Calculations on the reaction O-H* + MoO2Cl2 → O-MoO2Cl* + HCl at a full inhibitor layer of aniline (bound by aniline + NH2* → C6H6N* + NH3; 3.8 per nm²) on aminated m-HfO2(001) slab carrying bridge-bonded NH2 (3.8 nm⁻²) and bridge-bonded OH (3.8 nm⁻²) (in-plane cell area 1.06 nm², pressure of the gas 10 Pa) with transition-state theory on rev-vdW-DF2//r2SCAN+rVV10 (remark: not checked against measurements; from a constrained structure, not a true saddle; other bonds change too; the slab has a lower form; with estimated vibrations) yield a log10 of the net rate per site in s⁻¹, ignoring competing reactions (250 °C) of -14.6, a log10 of the net rate per site in s⁻¹, ignoring competing reactions (400 °C) of -11.5 and a log10 of the net rate per site in s⁻¹, ignoring competing reactions (550 °C) of -9.5. With transition-state theory on optB88-vdW//r2SCAN+rVV10, we obtain for the reaction Zr(NMe2)4 → Zr(NMe2)3* + NMe2* (Zr(NMe2)4 = tetrakis(dimethylamido)zirconium) at a full inhibitor layer of butanethiol (bound by BuSH → C4H9S* + ½ H2; 6.1 per nm²), less one molecule per cell, on bare (110) face of tungsten (in-plane cell area 1.48 nm², pressure of the gas 10 Pa) (remark: not checked against measurements; a surface atom is drawn up, over an unknown barrier; from a constrained structure, not a true saddle; the final products' energy is unknown; the reference layer relaxed to a lower form; with estimated vibrations) a log10 of the net rate per site in s⁻¹, ignoring competing reactions (150 °C) of -61.0, a log10 of the net rate per site in s⁻¹, ignoring competing reactions (250 °C) of -50.6 and a log10 of the net rate per site in s⁻¹, ignoring competing reactions (350 °C) of -43.5.